formula	symmetry	functional	colour CIELAB (L*)	colour CIELAB (a*)	colour CIELAB (b*)	colour CIELAB (C*)
ordered LaMg0.5Zn0.5	P4/mmm, #123	DFT-r2SCAN	82	2	-2	3